| Crystal | System | Theory | Remark | Result |
|---|---|---|---|---|
| free pair of neutral sodium and scandium atoms | spin-polarized (unrestricted), lowest state found | scalar-relativistic r2SCAN | - | net number of unpaired spins (2.2 Å apart) 2; net number of unpaired spins (2.4 Å apart) 2; net number of unpaired spins (2.6 Å apart) 2; net number of unpaired spins (2.8 Å apart) 2 |
| free pair of neutral gallium and niobium atoms | spin-polarized (unrestricted), lowest state found | scalar-relativistic r2SCAN | - | net number of unpaired spins (2.2 Å apart) 6; net number of unpaired spins (2.4 Å apart) 6 |
| free pair of neutral carbon and aluminum atoms | spin-polarized (unrestricted), lowest state found | scalar-relativistic r2SCAN | - | net number of unpaired spins (0.07 Å apart) 1; net number of unpaired spins (0.1 Å apart) 1; net number of unpaired spins (0.125 Å apart) 1; net number of unpaired spins (0.15 Å apart) 1; net number of unpaired spins (0.2 Å apart) 1; net number of unpaired spins (0.25 Å apart) 1 |
| an isolated pair of neutral Al and Pt atoms | lowest electronic state found, spin-unrestricted | scalar-relativistic r2SCAN | - | net number of unpaired spins (1.2 Å apart) 1; net number of unpaired spins (1.3 Å apart) 1; net number of unpaired spins (1.4 Å apart) 1; net number of unpaired spins (1.5 Å apart) 1; net number of unpaired spins (1.6 Å apart) 1; net number of unpaired spins (1.8 Å apart) 1 |
| an isolated pair of neutral Fe and Ba atoms | lowest electronic state found, spin-unrestricted | scalar-relativistic ωB97M-V | unlike r2SCAN's | net number of unpaired spins (0.4 Å apart) 2; net number of unpaired spins (0.5 Å apart) 2 |
| free pair of neutral tungsten and thallium atoms | spin-polarized (unrestricted), lowest state found | scalar-relativistic MP2 | less sure, as one determinant describes the pair poorly; unlike r2SCAN's | net number of unpaired spins (2 Å apart) 1 |
| free pair of neutral molybdenum and lutetium atoms | spin-polarized (unrestricted), lowest state found | scalar-relativistic r2SCAN | - | net number of unpaired spins (0.35 Å apart) 5; net number of unpaired spins (0.4 Å apart) 1; net number of unpaired spins (0.45 Å apart) 1; net number of unpaired spins (0.5 Å apart) 1; net number of unpaired spins (0.6 Å apart) 1; net number of unpaired spins (0.7 Å apart) 1 |
| free pair of neutral scandium and technetium atoms | spin-polarized (unrestricted), lowest state found | scalar-relativistic r2SCAN | - | net number of unpaired spins (1.2 Å apart) 0.00; net number of unpaired spins (1.3 Å apart) 0.00; net number of unpaired spins (1.4 Å apart) 0.00; net number of unpaired spins (1.5 Å apart) 0.00; net number of unpaired spins (1.6 Å apart) 2; net number of unpaired spins (1.8 Å apart) 2 |
| free pair of neutral nitrogen and rubidium atoms | spin-polarized (unrestricted), lowest state found | scalar-relativistic MP2 | unlike r2SCAN's | net number of unpaired spins (1.8 Å apart) 0.00 |
| free pair of neutral helium and rhodium atoms | spin-polarized (unrestricted), lowest state found | scalar-relativistic r2SCAN | - | net number of unpaired spins (1.3 Å apart) 1; net number of unpaired spins (1.4 Å apart) 1; net number of unpaired spins (1.5 Å apart) 1; net number of unpaired spins (1.6 Å apart) 1; net number of unpaired spins (2 Å apart) 3; net number of unpaired spins (2.2 Å apart) 3 |
| free pair of neutral hafnium and gold atoms | spin-polarized (unrestricted), lowest state found | scalar-relativistic r2SCAN | - | net number of unpaired spins (1 Å apart) 3; net number of unpaired spins (1.1 Å apart) 3; net number of unpaired spins (1.2 Å apart) 3; net number of unpaired spins (1.3 Å apart) 3; net number of unpaired spins (1.4 Å apart) 3; net number of unpaired spins (1.5 Å apart) 3 |
| free pair of neutral technetium and lutetium atoms | spin-polarized (unrestricted), lowest state found | scalar-relativistic r2SCAN | - | net number of unpaired spins (0.9 Å apart) 0.00; net number of unpaired spins (1 Å apart) 0.00; net number of unpaired spins (1.1 Å apart) 0.00; net number of unpaired spins (1.2 Å apart) 0.00; net number of unpaired spins (1.3 Å apart) 0.00; net number of unpaired spins (1.4 Å apart) 0.00 |
| an isolated pair of neutral Pt atoms | lowest electronic state found, spin-unrestricted | scalar-relativistic Hartree-Fock | unlike r2SCAN's | net number of unpaired spins (1.3 Å apart) 4; net number of unpaired spins (1.4 Å apart) 4; net number of unpaired spins (1.8 Å apart) 4 |
| free pair of neutral sulfur and xenon atoms | spin-polarized (unrestricted), lowest state found | scalar-relativistic ωB97M-V | unlike r2SCAN's | net number of unpaired spins (2.6 Å apart) 0.00 |
| an isolated pair of neutral Rb and Ba atoms | lowest electronic state found, spin-unrestricted | scalar-relativistic Hartree-Fock | unlike r2SCAN's | net number of unpaired spins (0.5 Å apart) 3; net number of unpaired spins (0.6 Å apart) 3; net number of unpaired spins (1.2 Å apart) 5; net number of unpaired spins (1.3 Å apart) 3 |
| free pair of neutral nickel and lutetium atoms | spin-polarized (unrestricted), lowest state found | scalar-relativistic LDA | unlike r2SCAN's | net number of unpaired spins (0.4 Å apart) 3; net number of unpaired spins (0.8 Å apart) 1 |
| an isolated pair of neutral Na and As atoms | lowest electronic state found, spin-unrestricted | scalar-relativistic PBE0 | unlike r2SCAN's | net number of unpaired spins (1.6 Å apart) 0.00 |
| free pair of neutral titanium and lutetium atoms | spin-polarized (unrestricted), lowest state found | scalar-relativistic Hartree-Fock | unlike r2SCAN's | net number of unpaired spins (0.9 Å apart) 3; net number of unpaired spins (1 Å apart) 3; net number of unpaired spins (1.2 Å apart) 5; net number of unpaired spins (1.3 Å apart) 5; net number of unpaired spins (1.4 Å apart) 5; net number of unpaired spins (1.5 Å apart) 5 |
| free pair of neutral yttrium and cadmium atoms | spin-polarized (unrestricted), lowest state found | scalar-relativistic r2SCAN | - | net number of unpaired spins (2.2 Å apart) 3; net number of unpaired spins (2.4 Å apart) 3; net number of unpaired spins (2.6 Å apart) 3 |
| an isolated pair of neutral Cr and Se atoms | lowest electronic state found, spin-unrestricted | scalar-relativistic CCSD(T) | unlike r2SCAN's | net number of unpaired spins (0.7 Å apart) 0.00; net number of unpaired spins (1 Å apart) 0.00; net number of unpaired spins (1.5 Å apart) 2; net number of unpaired spins (1.6 Å apart) 2 |
| an isolated pair of neutral Nb and Rh atoms | lowest electronic state found, spin-unrestricted | scalar-relativistic PBE0 | unlike r2SCAN's | net number of unpaired spins (0.45 Å apart) 2 |
| free pair of neutral vanadium and lanthanum atoms | spin-polarized (unrestricted), lowest state found | scalar-relativistic r2SCAN | spin-contaminated, so the true ground state's may differ | net number of unpaired spins (2.2 Å apart) 2 |
| free pair of neutral iodine and rhenium atoms | spin-polarized (unrestricted), lowest state found | scalar-relativistic r2SCAN | - | net number of unpaired spins (1.1 Å apart) 2; net number of unpaired spins (1.2 Å apart) 2; net number of unpaired spins (1.3 Å apart) 2; net number of unpaired spins (1.4 Å apart) 0.00; net number of unpaired spins (1.5 Å apart) 0.00; net number of unpaired spins (1.6 Å apart) 2 |
| an isolated pair of neutral Se and Rh atoms | lowest electronic state found, spin-unrestricted | scalar-relativistic MP2 | unlike r2SCAN's | net number of unpaired spins (1.3 Å apart) 1; net number of unpaired spins (1.4 Å apart) 1 |